DFT results

compound & case & theory & remark & result \\
\hline
amorphous In-Ga-Zn oxide (In:Ga:Zn = 2:1:2) & O atom (bonded to 1 Ga and 2 Zn at 1.82 to 2.00 Å), defect-free, quenched sample 5 & LAK on r2SCAN geometries & such values missed their lab check; a learned potential made the glass & NQCC C_Q for ¹⁷O -1.98 MHz \\
gallium zinc oxide (amorphous, 1 Ga per 1 Zn) & O atom (bonded to 1 Ga and 2 Zn; 2.68 Å from the defect) at interstitial H (charge -1; as H on metal; nearest metals Zn at 1.7 Å, Ga at 1.8 Å, Zn at 3.1 Å, Zn at 3.2 Å and Ga at 3.2 Å) & HSE06 on r2SCAN geometries & such values missed their lab check; a learned potential made the glass; usually not the lowest form at this charge & NQCC C_Q for ¹⁷O 4.48 MHz \\
indium gallium oxide (amorphous, 2 In per 1 Ga) & O atom (bonded to 3 In and 1 Ga; 3.83 Å from the defect) at interstitial H (charge -1; as H on metal; nearest metals Ga at 1.7 Å, In at 2.2 Å, In at 2.8 Å, Ga at 2.9 Å and Ga at 3.1 Å) & HSE06 on r2SCAN geometries & such values missed their lab check; a learned potential made the glass; the structure isn't a minimum in HSE06; usually not the lowest form at this charge & NQCC C_Q for ¹⁷O -1.15 MHz \\
amorphous In-Zn oxide (In:Zn = 1:3) & O atom (bonded to 1 In and 3 Zn; 2.79 Å from the defect) at interstitial H (charge +1; as a hydroxyl; nearest metals Zn at 2.4 Å, Zn at 2.4 Å, Zn at 2.6 Å, Zn at 2.6 Å and In at 2.6 Å) & LAK on r2SCAN geometries & such values missed their lab check; a learned potential made the glass & NQCC C_Q for ¹⁷O -1.52 MHz \\
amorphous Ga-Zn oxide (Ga:Zn = 5:1) & O atom (bonded to 3 Ga; 2.80 Å from the defect) at an O vacancy with one H 2.9 Å away (charge -1; as H on metal; the missing O was bonded to 3 Ga; the metals nearest to the vacant site are Ga at 1.5 Å, Ga at 1.6 Å, Ga at 2.1 Å, Ga at 3.1 Å and Ga at 3.5 Å) & r²SCAN & such values missed their lab check; a learned potential made the glass; metals trap two of the electrons & NQCC C_Q for ¹⁷O 6.04 MHz; η$_Q$ 0.10 \\
gallium zinc oxide (amorphous, 2 Ga per 1 Zn) & O atom (of a hydroxyl; neighbours Ga at 1.84 Å (which has 4 O), Zn at 1.89 Å (4 O); H at 0.987 Å; 0.99 Å from the defect) at interstitial H (charge +1; as a hydroxyl; nearest metals Zn at 2.4 Å, Ga at 2.5 Å, Ga at 2.8 Å, Ga at 2.8 Å and Ga at 2.9 Å) & r²SCAN & such values missed their lab check; a learned potential made the glass; includes a lasting rearrangement of the glass & NQCC C_Q for ¹⁷O 6.65 MHz; η$_Q$ 0.74 \\
amorphous In-Zn oxide (In:Zn = 1:5) & O atom (bonded to 2 In and 2 Zn; 3.61 Å from the defect) at an O vacancy holding one H (charge -1; as H on metal; the missing O was bonded to 2 In and 1 Zn; nearest metals In at 1.7 Å, Zn at 1.8 Å, In at 2.6 Å, Zn at 2.8 Å and In at 3.0 Å) & HSE06 on r2SCAN geometries & such values missed their lab check; a learned potential made the glass; it may ionize in a larger cell; metals trap two of the electrons, and in HSE06 such forms are almost never as stable as charge +1; the sign means little, as η is near 1 & NQCC C_Q for ¹⁷O -3.56 MHz \\
amorphous indium gallium zinc oxide with an atomic ratio of In:Ga:Zn = 2:3:1 & O atom (bonded to 3 In; to 4 In without the defect; 1.86 Å from the defect) at an O vacancy (charge +2; the missing O was bonded to 4 In; nearest metals In at 2.0 Å, In at 2.3 Å, In at 2.3 Å, In at 2.4 Å and Ga at 3.8 Å) & r²SCAN & such values missed their lab check; a learned potential made the glass; includes a lasting rearrangement of the glass & NQCC C_Q for ¹⁷O 6.31 MHz; η$_Q$ 0.24 \\
amorphous indium gallium zinc oxide with an atomic ratio of In:Ga:Zn = 2:1:3 & O atom (neighbours Ga at 1.87 Å (which has 4 O), Zn at 2.03 Å (4 O), In at 2.06 Å (3 O), Zn at 2.17 Å (4 O); 3.27 Å from the defect) at an O vacancy (charge +2; the missing O was bonded to 2 In and 2 Zn; nearest metals In at 2.4 Å, In at 2.4 Å, Zn at 2.6 Å, Zn at 3.4 Å and Zn at 3.5 Å) & HSE06 on r2SCAN geometries & such values missed their lab check; a learned potential made the glass & NQCC C_Q for ¹⁷O -3.91 MHz; η$_Q$ 0.47 \\
amorphous In-Ga-Zn oxide (In:Ga:Zn = 1:3:2) & O atom (bonded to 1 In and 2 Ga; 3.41 Å from the defect) at interstitial H (charge -1; as a hydroxyl; nearest metals Ga at 2.4 Å, Ga at 2.7 Å, Ga at 2.7 Å, In at 2.7 Å and In at 2.8 Å) & LAK on r2SCAN geometries & such values missed their lab check; a learned potential made the glass; metals trap two of the electrons, and in HSE06 such forms are almost never as stable as charge +1 & NQCC C_Q for ¹⁷O 4.30 MHz \\
indium zinc oxide (amorphous, 2 In per 1 Zn) & O atom (bonded to 2 In and 1 Zn; to 2 In and 2 Zn without the defect; 2.95 Å from the defect) at an O vacancy holding two H (charge +2; as one H on metal and a hydroxyl; the missing O was bonded to 3 In and 1 Zn; nearest metals In at 2.1 Å, In at 2.1 Å, In at 2.6 Å, Zn at 2.9 Å and In at 3.2 Å) & HSE06 on r2SCAN geometries & such values missed their lab check; a learned potential made the glass & NQCC C_Q for ¹⁷O 5.92 MHz \\
amorphous In-Ga-Zn oxide (In:Ga:Zn = 3:1:1) & O atom (bonded to 3 In and 1 Zn; 2.70 Å from the defect) at an O vacancy (charge 0; the missing O was bonded to 3 In; nearest metals In at 1.7 Å, In at 1.9 Å, In at 2.0 Å, In at 3.6 Å and Zn at 3.7 Å) & LAK on r2SCAN geometries & such values missed their lab check; a learned potential made the glass & NQCC C_Q for ¹⁷O 3.75 MHz \\
indium gallium oxide (amorphous, 1 In per 5 Ga) & O atom (bonded to 1 In and 3 Ga; 3.20 Å from the defect) at interstitial H (charge +1; as a hydroxyl; nearest metals Ga at 2.5 Å, In at 2.6 Å, Ga at 2.6 Å, Ga at 2.7 Å and In at 2.8 Å) & LAK on r2SCAN geometries & such values missed their lab check; a learned potential made the glass & NQCC C_Q for ¹⁷O 4.99 MHz \\
amorphous indium gallium zinc oxide with an atomic ratio of In:Ga:Zn = 5:1:6 & O atom (neighbours Zn at 1.90 Å (which has 3 O), Zn at 1.97 Å (4 O), Zn at 2.04 Å (5 O), In at 2.48 Å (5 O); 2.96 Å from the defect) at interstitial H (charge -1; as H on metal; nearest metals Zn at 1.7 Å, In at 1.9 Å, Zn at 2.2 Å, Zn at 3.3 Å and Zn at 3.3 Å) & r²SCAN & such values missed their lab check; a learned potential made the glass; usually not the lowest form at this charge & NQCC C_Q for ¹⁷O -1.81 MHz; η$_Q$ 0.66 \\
amorphous In-Ga-Zn oxide (In:Ga:Zn = 1:1:2) & O atom (bonded to 3 In and 1 Zn; 3.51 Å from the defect) at interstitial H (charge +1; as a hydroxyl; nearest metals Ga at 2.5 Å, In at 2.6 Å, In at 2.7 Å, Ga at 2.9 Å and Zn at 3.0 Å) & r²SCAN & such values missed their lab check; a learned potential made the glass & NQCC C_Q for ¹⁷O -2.43 MHz; η$_Q$ 0.74 \\
amorphous indium gallium zinc oxide with an atomic ratio of In:Ga:Zn = 1:4:1 & O atom (bonded to 3 Ga; 3.42 Å from the defect) at interstitial H (charge +1; as a hydroxyl; nearest metals Ga at 2.4 Å, Ga at 2.4 Å, Ga at 2.8 Å, Zn at 2.9 Å and Ga at 3.0 Å) & LAK on r2SCAN geometries & such values missed their lab check; a learned potential made the glass & NQCC C_Q for ¹⁷O -3.86 MHz \\
amorphous indium gallium zinc oxide with an atomic ratio of In:Ga:Zn = 1:2:1 & O atom (bonded to 1 In and 3 Zn; 3.69 Å from the defect) at an O vacancy (charge +2; the missing O was bonded to 2 In, 1 Ga and 1 Zn; nearest metals In at 2.3 Å, In at 2.5 Å, Ga at 2.5 Å, Zn at 2.5 Å and In at 3.3 Å) & HSE06 on r2SCAN geometries & such values missed their lab check; a learned potential made the glass & NQCC C_Q for ¹⁷O -2.29 MHz \\
amorphous In2O3 & O atom (bonded to 4 In; 3.00 Å from the defect) at interstitial H (charge -1; as H on metal; nearest metals In at 1.9 Å, In at 2.8 Å, In at 2.8 Å, In at 3.1 Å and In at 3.5 Å) & LAK on r2SCAN geometries & such values missed their lab check; a learned potential made the glass; usually not the lowest form at this charge & NQCC C_Q for ¹⁷O -3.14 MHz \\
indium zinc oxide (amorphous, 5 In per 1 Zn) & O atom (bonded to 3 In and 1 Zn at 2.09 to 2.14 Å), defect-free, quenched sample 3 & LAK on r2SCAN geometries & such values missed their lab check; a learned potential made the glass & NQCC C_Q for ¹⁷O 1.64 MHz \\
amorphous Ga2O3 & O atom (bonded to 3 Ga; 3.46 Å from the defect) at interstitial H (charge -1; as H on metal; nearest metals Ga at 1.6 Å, Ga at 1.8 Å, Ga at 3.3 Å, Ga at 3.3 Å and Ga at 3.4 Å) & HSE06 on r2SCAN geometries & such values missed their lab check; a learned potential made the glass; usually not the lowest form at this charge & NQCC C_Q for ¹⁷O 5.82 MHz \\
indium gallium oxide (amorphous, 3 In per 1 Ga) & O atom (bonded to 3 In and 1 Ga; to 2 In and 1 Ga without the defect; 3.43 Å from the defect) at interstitial H (charge -1; as a hydroxyl; nearest metals In at 2.6 Å, In at 2.6 Å, In at 3.0 Å, In at 3.0 Å and Ga at 3.2 Å) & LAK on r2SCAN geometries & such values missed their lab check; a learned potential made the glass; it may ionize in a larger cell; metals trap two of the electrons, and in HSE06 such forms are almost never as stable as charge +1; includes a lasting rearrangement of the glass & NQCC C_Q for ¹⁷O -2.36 MHz \\
gallium zinc oxide (amorphous, 1 Ga per 2 Zn) & O atom (bonded to 1 Ga and 2 Zn; 3.96 Å from the defect) at interstitial H (charge -1; as a hydroxyl; nearest metals Zn at 2.2 Å, Zn at 2.4 Å, Zn at 2.4 Å, Zn at 2.5 Å and Zn at 2.6 Å) & HSE06 on r2SCAN geometries & such values missed their lab check; a learned potential made the glass; metals trap two of the electrons, and in HSE06 such forms are almost never as stable as charge +1; includes a lasting rearrangement of the glass & NQCC C_Q for ¹⁷O 4.32 MHz \\
amorphous In-Ga-Zn oxide (In:Ga:Zn = 4:1:1) & O atom (neighbours In at 2.10 Å (which has 4 O), In at 2.11 Å (5 O), In at 2.11 Å (5 O); 2.68 Å from the defect) at an O vacancy holding one H (charge -1; as H on metal; the missing O was bonded to 4 In; nearest metals In at 1.8 Å, In at 2.1 Å, In at 2.5 Å, In at 2.5 Å and Ga at 3.4 Å) & r²SCAN & such values missed their lab check; a learned potential made the glass; it may ionize in a larger cell; metals trap two of the electrons, and in HSE06 such forms are almost never as stable as charge +1 & NQCC C_Q for ¹⁷O 4.85 MHz; η$_Q$ 0.17 \\
amorphous indium gallium zinc oxide with an atomic ratio of In:Ga:Zn = 1:1:4 & O atom (bonded to 2 Ga and 1 Zn; 2.78 Å from the defect) at interstitial H (charge +1; as a hydroxyl; nearest metals Zn at 2.3 Å, Ga at 2.4 Å, Zn at 2.5 Å, Ga at 2.6 Å and Zn at 3.1 Å) & r²SCAN & such values missed their lab check; a learned potential made the glass; includes a lasting rearrangement of the glass & NQCC C_Q for ¹⁷O 5.82 MHz; η$_Q$ 0.13 \\